With rev-vdW-DF2//r²SCAN+rVV10, we obtain for the reaction O-H* + O-Al(NMe2)2* → (O)2Al(NMe2)* + HNMe2 (later ligand exchange; following O-H* + Al(NMe2)3 → O-Al(NMe2)2* + HNMe2; the grafted Al is bonded to one O and one OH of the surface) on a-SiO2 (4.1 OH/nm²) (lateral cell size 1.45 nm²) (remark: not checked against measurements; may be largely strain; one patch of a glass that a learned potential made) a reaction energy to the separated products of 1.20 eV, a reaction energy excluding product desorption of -0.49 eV and an energy cost of releasing the product molecule from the surface into the gas phase of 1.69 eV. Calculations on Co on Mo's site beside a vacancy of Se in free-standing monolayer 2H-MoSe2 with HSE06 (remark: not checked against measurements) yield a binding energy (positive means attraction) for neutral defects of 1.75 eV. With r²SCAN+rVV10, we obtain for the band of the In-N stretch of N bonded to two C and In (mixed with the skeletal bend at N bonded to two C and In; one mode per cell) at the reacting site after the step SiMe3(NMe2) → SiMe3* + NMe2* on uncovered InAs(110) (A_cell = 1.6 nm²) (remark: the product may have lower forms) an average length of the stretching bonds of 2.087 Å, an interatomic force constant along the bond axis, from the Cartesian Hessian of 10.9 eV/Å² and a proportion of the band due to the named motion of 43 %. Calculations on the oxidation of GeH3-H at its Ge-H bond by NH3-containing aqueous H2O2 (3 additional explicit water molecules, 1 M preassociated etchant, single-step oxidation) with ωB97M-V/SMD//B3LYP-D4 (remark: this method missed its lab check; B3LYP-D4 and ωB97M-V disagree, so the saddle may be misplaced; probably too high, as this functional overestimates saddles with a long O-O bond; ωB97M-V's barriers for Ge and SiGe are far above those from measured etch rates) yield a gas-phase electronic contribution to the activation free energy at 25 °C of 165.4 kJ/mol, a continuum solvation contribution to the Gibbs energy of activation at 25 °C of -42.8 kJ/mol, a ZPE correction to the activation free energy at 25 °C of -1.5 kJ/mol, a thermal contribution to the activation enthalpy (excluding zero-point energy) at 25 °C of -0.2 kJ/mol and a contribution of the entropy of activation to ΔG‡ at 25 °C (−TΔS‡) of 43.1 kJ/mol. With HSE06, we obtain for a substitutional technetium impurity at the aluminum site in wurtzite AlN (charge +1, spin 1/2, about Cs symmetry, nucleus: Al with 4 N at 1.86 to 1.92 Å, 3.14 Å from the atom with the most spin, mean of 2 alike) (remark: the isotropic part lacks core polarization) a ²⁷Al principal hyperfine constant A_ii (smallest in magnitude) of 5.07 MHz, an intermediate-magnitude principal component of A(²⁷Al) of 5.56 MHz and an aluminum-27 A-tensor principal value with the largest magnitude of 8.76 MHz. With CCSD(T)//ωB97X-D3(BJ), we obtain for the gas-phase dissociative electron attachment e⁻ + ZnMePh → ZnMe⁻ + Ph (remark: not checked against measurements) a reaction threshold energy from thermochemistry at 0 K of 2.91 eV. With RPBE-D3(0) on r²SCAN+rVV10 geometries, we obtain for the system of one S atom and an unsupported 1H-WSe2 monolayer with one vacant Se site in its upper face (remark: r2SCAN+rVV10 missed the one such barrier measured; bonds of the sheet break open; the atom probably desorbs more easily than it passes; partly strain, at r2SCAN+rVV10's lattice constant) a top-to-bottom penetration barrier from the landing site of 6.70 eV and a barrier to pass through the sheet from where it lands, from below of 2.33 eV. Calculations on the reaction Sn-O + NH3 → Sn-NH2 + H-O of one molecule with one Sn-O bond in amorphous phase of SnO2 (pristine state, typical 2.12 Å bond, attacked Sn [6 O], leaving O [4 Sn, 95°, 100° and 117° to the bond]) with r²SCAN+rVV10 (remark: a learned potential made the glass) yield a QTAIM charge of the attacked Sn center of 2.58 e and a net atomic charge of the leaving O from Bader analysis of -1.32 e.